DFT results

YAg3Te3 (R-3)
functional: HSE06 + spin-orbit coupling
intrinsic electron or hole concentration at 900 K: 6.9e+15 cm⁻³